Computed values

When ordered In0.5Al0.5As0.25P0.5Sb0.25 (No. 6) is calculated with PET-OMAD-S (machine-learned potential), the bulk modulus is 61 GPa.
We ran PET-OMat-S (machine-learned potential) on ordered Cd0.6Zn0.4Te (No. 44) and found that its bulk modulus is 37 GPa.
We ran DFT-LDA on AlGaS3 (R3c) and found that its bulk modulus is 107 GPa.
When Pb2SnS2Se (No. 156) is calculated with GGA-PBE, the bulk modulus is 41 GPa.
When InGaAlSb3 (No. 6) is calculated with PET-OMat-S+D3(BJ) (machine-learned potential), the bulk modulus is 48 GPa.
When CsCl-type LiHg (Pm-3m) is calculated with r²SCAN, the bulk modulus is 36 GPa.
When RuNiAl6 (No. 187) is calculated with DFT-LDA, the bulk modulus is 140 GPa.
We ran GGA-PBEsol on Ti5VC6 (No. 12) and found that its bulk modulus is 276 GPa.
When Sc4O3SeS2 (No. 5) is calculated with SevenNet-l3i5 (machine-learned potential), the bulk modulus is 98 GPa.
When TaWCN (No. 25) is calculated with PET-OMAD-S (machine-learned potential), the bulk modulus is 342 GPa.
When HgInGaTe4 (No. 82) is calculated with WC, the bulk modulus is 31 GPa.
We ran SevenNet-l3i5 (machine-learned potential) on ordered Zn0.75Cd0.25O (No. 221) and found that its bulk modulus is 160 GPa.